DFT results

With r²SCAN on HSE06 geometries, we obtain for a vacancy of O next to a vacancy of Si in Si2N2O (space group Cmc21) (charge -1, spin 1/2, about C1 symmetry, nucleus: N with 3 Si at 1.71 to 1.76 Å, 2.66 Å from the atom with the most spin) a quadrupole coupling eQVzz/h of ¹⁴N of -2.07 MHz and a net spin on the atom (in its Voronoi cell) of 0.044 electrons.